First-principles data

Zr3NbAl8 (space group R3m) by r²SCAN => EFG tensor eigenvalue V_zz for Nb -0.08 ×10²¹ V/m², EFG asymmetry parameter η at the Nb site 0.00, Nb quadrupolar coupling constant C_Q (absolute value) 0.624 MHz, highest nuclear quadrupole resonance frequency of niobium 0.104 MHz
Na4UO2(CO3)3 (space group P-3c1) by r²SCAN => calculated direct gap E_g^dir 2.61 eV, bandgap calculated with spin–orbit coupling (SOC) 2.38 eV
MnO₈Pd₃ (space group No. 166) by r2SCAN with spin–orbit coupling => Mn orbital moment for magnetization along the c axis -0.013 Bohr magnetons, orbital contribution to the Mn magnetic moment with spins oriented along the a axis -0.013 Bohr magnetons
FeIr₅ (space group No. 65) by r²SCAN => fractional change in magnetic moment per fractional change in volume 0.94, hydrostatic bulk modulus 325 GPa
CuMg₁₁Sr (space group No. 12) by r²SCAN => ratio of absorption cross-section to particle volume for a small sphere suspended in water at wavelengths of 400 to 700 nm 10 μm²/μm³, ratio of absorption cross-section to particle volume for a small sphere suspended in water at wavelengths of 700 to 1350 nm 2.4 μm²/μm³
CaK₂S₄Th (space group No. 10) by r2SCAN+rVV10 => EFG tensor eigenvalue V_zz for Ca 1.10 ×10²¹ V/m², EFG asymmetry parameter η at the Ca site 0.20, Ca quadrupolar coupling constant C_Q (absolute value) 1.08 MHz, highest nuclear quadrupole resonance frequency of calcium 0.231 MHz, EFG tensor eigenvalue V_zz for Th 19.1 ×10²¹ V/m², EFG asymmetry parameter η at the Th site 0.78
Nb₃RhTa₄ (space group No. 123) by r²SCAN => Drude plasma energy ħΩ_p 5.81 eV, √⟨v_F²⟩ 4.72 ×10⁵ m/s, ρλ 7.45 ×10⁻¹⁶ Ω m², smallest intraband plasma frequency 4.43 eV, largest intraband plasma frequency 6.39 eV, ρλ along the most favorable axis 6.16 ×10⁻¹⁶ Ω m²
F₁₂K₃Mn₄ (space group No. 229) by r2SCAN+U => closest Mn–F contact distance 2.06 Å, closest K–F contact distance 2.82 Å